crystal, system, theory, remark, stretched Si-Cl bond length in the TS geometry (bond breaking) [angstrom], "imaginary frequency of the transition state (magnitude, rigid slab) [cm-1]", net Bader charge of the adsorbate at the transition state [e], ZPE difference between transition state and initial state [eV]
the reaction SiCl4* → SiCl3* + Cl* on Si-terminated ZrSi2(021) (axes c < a < b), -, rev-vdW-DF2, DFT didn't follow the whole path, 2.12, 101, -0.23, -0.02
"elementary step SiCl₄(ads) → SiCl₃(ads) + Cl(ads) on CH₂CHCH₂-precovered (2.9 nm⁻²) δ-Ni₂Si(100) with Ni termination, indexed in the b < a < c setting", supercell area of 1.05 nm², rev-vdW-DF2, "the layer rearranges into a higher form than its reference, and a lower one may exist", 2.17, 117, -0.24, -0.02
SiCl₂F(a) → SiClF(a) + Cl(a) on Ti₅Si₃(0001)-Si/Ti, -, rev-vdW-DF2, the program warned about an electronic state, 2.86, 21, -1.02, -0.02
dissociation of adsorbed SiCl₂OC(CH₃)(CHC(CH₃)(O)) into adsorbed SiClOC(CH₃)(CHC(CH₃)(O)) and an adsorbed Cl atom on the Co/Si-terminated (110) surface of CoSi₂, -, rev-vdW-DF2, -, 2.51, 107, -1.71, 0.00